DFT results

When monoclinic Tl2Ac2SnTe5 (thallium actinium tin telluride) [Cm] is calculated with r²SCAN+rVV10, the D_calc is 7.08 g cm⁻³, the formation energy with respect to competing phases is 36 meV/atom and the atomisation energy per atom is 3.94 eV per atom.